Computed values

Formula & Symmetry & Functional & Formation energy [eV/atom] & expt. \\
\hline
tetragonal ScIn$_4$N$_5$ (scandium indium nitride) & I$\bar{4}$m2 & DFT (PBEsol) & -0.33 & - \\
tetragonal InSn$_7$ intermetallic & I$\bar{4}$2m & HSE06 hybrid DFT & 0.10 & - \\
W2MoPt & Pmmm & OFR2 & 0.09 & - \\
orthorhombic SrAl$_2$O$_4$ (strontium aluminum oxide) & Pnma & SevenNet-0 (machine-learned potential) & -2.92 & SrAl2O4 (SOL-A): formation enthalpy -559.4 kcal/mol (298 K) \\
tetragonal Ag$_2$InGaTe$_4$ (silver indium gallium telluride) & I$\bar{4}$2m & vdW-DF2 & -0.28 & - \\
trigonal Li$_2$ScO$_2$F & P$\bar{3}$m1 & r2SCAN meta-GGA & -3.22 & - \\
In2AlBP4 & Amm2 & DFT (PBEsol) & -0.11 & - \\
Hf3ZrO & Pm-3m & TPSS & -1.12 & - \\